First-principles data

Mg2Rh6C in Fm-3m by r2SCAN meta-GGA => mean atomic volume 13 Å³ per atom
La3Ga2 in I4/mmm, +3% biaxial strain in the (001) plane by r2SCAN+SOC => density of states within about 0.2 eV of the Fermi energy 1.232 states/eV per atom, avg. in-plane stress (+ = tension) 1.046 GPa
WF5 (tungsten(V) fluoride) in C2/c by rVV10 => lowest q = 0 optical phonon frequency ν_opt (minus sign if imaginary) 63.31 cm-1
α-elemental boron in R-3m, +2.4% biaxial strain in the (0001) plane, other dimensions held by r2SCAN+D4 => static relative permittivity 9; vs experiment: unstrained B (phase not stated): static permittivity = 12 (approximate value)
monoclinic barium carbonate, at 8 GPa by HSE06 hybrid DFT => theoretical Eg 6.6 eV
Ge3Si6C in Cm, +3% uniaxial strain along [001] by r2SCAN meta-GGA => lattice constant a 12.51 angstrom, lattice constant b 3.741 angstrom, c-axis length 9.498 angstrom, crystallographic density Dx 3.449 g/cm³, average nearest-neighbor distance 2.232 angstrom, shortest C–neighbor distance in the first coordination shell 2.027 angstrom
AgBS2 in I-42d by GGA-PBEsol => static relative permittivity 10
Rh5Au4 in I4/mmm by DFT-LDA (remark: doubtful: it includes the strain energy of another functional's geometry) => ΔHf 0.2 eV/atom
Ba2GeSe4 in Ama2, -0.8% biaxial strain in the (001) plane by HISS => theoretical direct band gap 3.231 eV
LaRhSi2 in R-3m by GGA-PBEsol (remark: without LO-TO splitting) => highest-frequency Γ mode without LO–TO splitting 327 cm-1
InAsO4 in Cmmm by TASK => electron band mass 0.24 m0
CdZn3Te2Se2 in Amm2 by GGA-PBEsol (remark: doubtful) => orientationally averaged electronic relative permittivity εr,∞ 8.628, n∞ (orientational average) 2.937
YWN3 in Pm by GGA-PBEsol => lowest q = 0 optical phonon frequency ν_opt (minus sign if imaginary) 143.5 cm-1
Se5S3 in P1, at 8 GPa by HSE06+D3 => lattice constant a 4.991 angstrom, lattice constant b 6.381 angstrom, c-axis length 6.414 angstrom, crystallographic density Dx 4.836 g/cm³, average nearest-neighbor distance 2.149 angstrom, shortest S–neighbor distance in the first coordination shell 2.114 angstrom
Hf2V3Co in R-3m, +2% uniaxial strain along [11-20], other dimensions held by SevenNet-0 (machine-learned potential) (remark: without LO-TO splitting) => highest-frequency Γ mode without LO–TO splitting 231 cm-1
Hf2ZrAg in P4/mmm, on the lattice of Hf2NbAg by r2SCAN-L => density of states within about 0.2 eV of the Fermi energy 1.113 states/eV per atom, average Fermi velocity 3.542 10⁵ m/s